{"formula": "NdCu₃Fe₄O₁₂", "sg": "#204", "case": "element: O, hole: whole", "xc": "r2SCAN+U, with a whole hole", "first inflection of the O K edge in r2SCAN+U [eV]": 527.8, "first peak of the O K edge in r2SCAN+U [eV]": 528.2, "cross-section at the first peak of the O K edge in r2SCAN+U [Mb]": 0.437, "tallest peak of the O K edge in r2SCAN+U [eV]": 541.2}